Computed values

## Pnma YAlO₃(100) on R3̄ MgTiO₃(101̄4)
r²SCAN+rVV10 results
ideal work of separation: 2.17 J m-2
shortest film–substrate distance: 1.95 Å
interface dipole potential step ΔV: 0.00170 eV

## PdSn₅O₁₂ in #10, partner: Au(111)
r2SCAN results
r2SCAN work of adhesion to Au(111): 0.45 J m-2
ratio of work of adhesion to work of cohesion for the interface with Au(111) (DFT-r2SCAN): 0.26

## Pnma LaScO3(001) on Pm-3m BaSnO3(110)
r²SCAN+rVV10 with HSE06 band edges results
valence band offset ΔE_v (positive if lower in the substrate): 0.464 eV
conduction band offset ΔE_c (positive if lower in the substrate): 3.72 eV

## PtTeSe/PtS₂ heterobilayer
r²SCAN+rVV10 results
binding energy per unit area: 15.1 meV/Å²
interlayer separation: 3.35 Å
potential step due to the interface dipole: 0.0293 eV

## film of Fm3̄m CaF₂(111) on P4/nmm BiOCl(001)
r²SCAN+rVV10 with HSE06 band edges results
valence band offset ΔE_v (positive if lower in the substrate): -1.33 eV
conduction band offset ΔE_c (positive if lower in the substrate): 4.80 eV

## Fm3̄m NaCl(100) on Fd3̄m Si(100)
r²SCAN+rVV10 results
ideal work of separation: 0.325 J m-2
shortest film–substrate distance: 2.88 Å
interface dipole potential step ΔV: -1.77 eV

## Ta₄CN in #164
r2SCAN results
G: 136 GPa
Young's modulus (Y): 351 GPa

## CaErIr₂ in #123, partner: Cu(001)
r²SCAN+rVV10 results
interfacial adhesion work W_adh with Cu(001) at the r²SCAN+rVV10 level: 4.42 J m-2

## InAs/In0.8125Ga0.1875As on In0.81Al0.19As(001)
HSE06 + spin-orbit coupling results
conduction band offset ΔE_c (positive if lower in the first layer): 0.0346 eV
valence band offset ΔE_v (positive if lower in the second layer): 0.0432 eV
calculated bandgap of the first layer: 0.313 eV
calculated bandgap of the second layer: 0.391 eV

## TaNiB in #164
r2SCAN results
G: 85 GPa
Young's modulus (Y): 224 GPa

## R-3 BiI3(01-12) on Cmc21 Si2N2O(110)
r²SCAN+rVV10 with HSE06 band edges results
valence band offset ΔE_v (positive if lower in the substrate): 0.709 eV
conduction band offset ΔE_c (positive if lower in the substrate): -3.94 eV

## P-4m2 HgCdTe2(001) [zincblende (100)] on I4/mmm Sr4As2O(001)
r²SCAN+rVV10 results
ideal work of separation: 0.707 J m-2
shortest film–substrate distance: 2.63 Å
interface dipole potential step ΔV: 1.52 eV

## PbSnO₃/KTaO₃ heterojunction (substrate: KTaO₃(001))
a dielectric-dependent hybrid + spin-orbit coupling results
remark: this method failed a lab check: barrier for electrons
conduction band offset ΔE_c (positive if lower in the first layer): 0.0232 eV

## film of R3̄c ScBO₃(101̄1) on P6₃mc AlN(112̄0)
r²SCAN+rVV10 with HSE06 band edges results
valence band offset ΔE_v (positive if lower in the substrate): -2.10 eV
conduction band offset ΔE_c (positive if lower in the substrate): -1.42 eV

## film of Fm3̄m LiCl(100) on F4̄3m LiZnN(110)
r²SCAN+rVV10 with HSE06 band edges results
valence band offset ΔE_v (positive if lower in the substrate): -3.15 eV
conduction band offset ΔE_c (positive if lower in the substrate): 2.85 eV

## P3̄m1 MgBr₂(0001) on P3̄m1 CaZn₂P₂(0001)
r²SCAN+rVV10 results
ideal work of separation: 0.286 J m-2
shortest film–substrate distance: 3.04 Å
interface dipole potential step ΔV: -0.905 eV